DFT results

Fe5Co2Pd3 intermetallic (No. 123) was studied in DFT-PBE, where its net moment equals 1.9 μB/atom.
Within DFT-PBE, a neutral O monovacancy (next to 1 Hf and 2 Ti) in HfTi2GeO8 (No. 10) (24-atom supercell, referenced to the pure elements) is found to have a defect formation energy of 5.3 eV.